With DD-PBE0, we obtain for an H-occupied O vacancy in amorphous In-Sn oxide with In:Sn = 5:1 (remark: a learned potential made the glass; not checked against measurements; leaves out levels buried in the valence band; some of its traps are shallow in r2SCAN, and may ionise in a larger cell) a standard deviation among sites of the filled Kohn-Sham defect level, charge state -1 of 0.24 eV.
With HISS, we obtain for hydrogen interstitial defect in a-In-Si-O, In/Si = 14/1 (remark: a learned potential made the glass; not checked against measurements; leaves out levels buried in the valence band; some of its traps are shallow in r2SCAN, and may ionise in a larger cell) a SD of the filled KS defect eigenvalue over sites, q = -1, OH plus trapped electron pair of 0.48 eV.
With DD-PBE0, we obtain for an O vacancy in amorphous In2O3 (in cells of 150 atoms) (remark: a learned potential made the glass; leaves out levels buried in the valence band; some of its traps are shallow in r2SCAN, and may ionise in a larger cell) a standard deviation among sites of the filled Kohn-Sham defect level, charge state 0 of 0.35 eV.
With HISS, we obtain for vacant O site in amorphous In–Ga–Sn oxide (In:Ga:Sn = 1:1:1) (remark: a learned potential made the glass; leaves out levels buried in the valence band; some of its traps are shallow in r2SCAN, and may ionise in a larger cell) a standard deviation among sites of the filled Kohn-Sham defect level, charge state 0 of 0.45 eV.